{"formula": "monoclinic HfO2", "sg": "P21/c", "case": "Y on Hf's site next to interstitial H, charge -1, spin 1/2, about C1 symmetry, nucleus: Hf with 7 O at 2.12 to 2.24 Å and 1 H at 2.33 Å, with the most spin", "xc": "HSE06", "remark": "hardly checked against measurements for such a metal; this charge is never the stable one; the orbital term is left out, and may be large; the isotropic part lacks core polarization", "¹⁷⁷Hf principal hyperfine coupling constant (smallest in magnitude) [MHz]": -0.19, "intermediate-magnitude principal value of the ¹⁷⁷Hf hyperfine tensor [MHz]": -18.1, "hafnium-177 hyperfine interaction tensor eigenvalue farthest from zero [MHz]": -26.9}